Computed values

* Cs2RbScF6, (110) film, about 13 Å thick (on the ordered crystal's own axes), with Br for the outermost F: PBEsol ⟨d_NN⟩ 2.337 Å, geometric thickness (center to center of the outermost atoms) 13.64 Å, nearest-neighbour distance from a substitution site to the rest of the slab 2.583 Å